Calculated properties

formula	symmetry	case	method	remark	formation energy [eV]
Na2NiAlF7	Imma, No. 74	neutral Ni-site vacancy, 44-atom cell, from the pure elements	r2SCAN	doubtful: it includes the strain energy of another functional's geometry	5.7
dhcp Al	P63/mmc	neutral N interstitial, 48-atom cell, from the pure elements	r2SCAN	doubtful	-0.7